Calculated properties

r²SCAN gives the (11-20) facet of NaAgCdSe2 [P3m1, No. 156] (slab thickness = 8.7 Å) an electron affinity (EA) of 3.58 eV. GGA-PBEsol gives In at the Ti position (In_{Ti}) in L10 titanium aluminide (1 out of 16) a density of electronic states g(E) within roughly 0.4 eV on either side of the Fermi level of 0.843 states/eV per atom. LDA predicts that a neutral vacancy on the Al sublattice (V_{Al}) in Ca2AlO4 [I4/mmm, No. 139] (calculated in a cell of 35 atoms) has a density of electronic states g(E) within roughly 0.4 eV on either side of the Fermi level of 0.654 states/eV per atom. HSE06 predicts that neutral Ge on the Sn site (Ge_{Sn}) (next to 3 Ge and 1 Sn) in ordered Sn0.5Ge0.5 [Cm, No. 8] (calculated in a cell of 36 atoms) has a density of electronic states g(E) within roughly 0.4 eV on either side of the Fermi level of 0.046 states/eV per atom.